Computed values

A C atom (bonded to 3 H and O; one of 4 alike) of intact adsorbed Ti(OMe)4 on β-Si<sub>3</sub>N<sub>4</sub>(0001) surface with 6.0 NH<sub>2</sub> and 6.0 NH groups per nm² (θ = 0.67 nm⁻²) was studied in r2SCAN+rVV10, where its bond distance R(C–H) equals 1.10 angstrom, its bond distance R(C–O) equals 1.40 angstrom and its z coordinate relative to the highest non-hydrogen atom of the slab without adsorbate equals 3.5 angstrom.